Compound & Case & Method & Remark & log10 of the rate constant in s⁻¹ at 400 °C & log10 of the rate constant in s⁻¹ at 600 °C & log10 of the rate constant in s⁻¹ at 800 °C & log10 of the rate constant in s⁻¹ at 1000 °C \\
\hline
otherwise H-covered Si(001)-2×1 & reaction Cl* + H* → HCl(g) (recombinative desorption) with one atom from each of two neighbouring top atoms that aren't dimerised (SiH-Cl and GeH-H), 2.36 nm² cell & transition-state theory on RPBE//r²SCAN+rVV10 & r2SCAN+rVV10 missed its lab check on barriers; a lower path may exist & -0.5 & 2.6 & 4.6 & 5.9 \\